First-principles data

compound; space group; theory; remark; result
Ir; R-3m; r2SCAN meta-GGA; -; "perceptual lightness L* 88; CIELAB a* 1; CIELAB b* -1; chroma in the CIE L*a*b* colour space 1"
rhombohedral Sc4PtCu3; R-3m; r2SCAN meta-GGA; metallic, and in good metals electrons carry most of the heat; "bulk-to-shear modulus ratio 2.44; speed of longitudinal sound waves 4.93 km s⁻¹; transverse acoustic velocity 2.54 km s⁻¹; v_m 2.84 km s⁻¹; T_D 328 K; κ_min 0.84 W m⁻¹ K⁻¹"
cubic ScNiPtAl; F-43m; r2SCAN meta-GGA; -; "volume-normalized absorption cross section of a small nanosphere in water (400–700 nm) 21 μm²/μm³; volume-normalized absorption cross section of a small nanosphere in water (700–1350 nm) 6.1 μm²/μm³"
monoclinic Nb3Ni4As4; Pm; r2SCAN meta-GGA; -; "Nb 4d partial density of states at the Fermi level per eV per Nb atom 1.02; Ni 3d partial density of states at the Fermi level per eV per Ni atom 0.55; As 4s partial density of states at the Fermi level per eV per As atom 0.017; As 4p partial density of states at the Fermi level per eV per As atom 0.18"
rhombohedral Y2MgHfO6; R3; r2SCAN meta-GGA; -; "Bader partial charge averaged over Y sites 2.23 e; Bader partial charge averaged over Mg sites 1.76 e; Bader partial charge averaged over Hf sites 2.64 e; Bader partial charge averaged over O sites -1.48 e"
orthorhombic NH4Sn(HPO4)F; Pnma; r2SCAN+rVV10 shifted to the HSE06 gap; -; "absorption threshold for vertical transitions at α = 1 μm⁻¹ 4.04 eV; calculated absorption edge offset above E_g 0.36 eV; absorption threshold for vertical transitions at α = 10 μm⁻¹ 4.06 eV; α at 589 nm (direct transitions only) 0.00 per μm; maximum theoretical PV efficiency for a 0.5-micrometer-thick absorber (direct absorption only) 0.0 %"
Mn2Ni9Bi; P4/mmm; r2SCAN meta-GGA; -; net spin moment 1.01 μB/atom
tetragonal Y2Ni3PdGe4; P-4m2; r2SCAN meta-GGA; -; ΔE_f -0.74 eV per atom